Computed values

When the reaction SiMe2(nOct)(NMe2) → SiMe2(nOct)* + NMe2* (SiMe2(nOct)(NMe2) = (dimethylamino)dimethyl(octyl)silane) on amorphous HfO2 with 6.7 OH per nm² (2.39 nm² cell) is calculated with rev-vdW-DF2//r2SCAN+rVV10 (remark: r2SCAN+rVV10 missed its lab check on barriers; one patch of a glass that a learned potential made), the TS energy relative to separated reactants is 0.00 eV.
We ran transition-state theory on rev-vdW-DF2//r2SCAN+rVV10 on the reaction Ru(acac)2(CO)2 → Ru(acac)(CO)2* + acac* (Ru(acac)2(CO)2 = bis(acetylacetonato)dicarbonylruthenium) at a full inhibitor layer of acetic acid (bound by AcOH → C2H3O2* + ½ H2; 7.6 per nm²), less one molecule per cell, on bare Ru(0001) surface (10 Pa gas pressure, 1.57 nm² cell) (remark: not checked against measurements; a surface atom is drawn up, over an unknown barrier; from a constrained structure, not a true saddle; its electronic state is in doubt; with estimated vibrations) and found that its common logarithm of the forward reaction rate coefficient (per second, from the adsorbed state) at 250 °C is -45.1.